Computed values

Formula, Space group, Functional, Density of states at the Fermi energy [per eV per atom]
Cr2Rh3, "I4/mmm, no. 139", r²SCAN, 1.01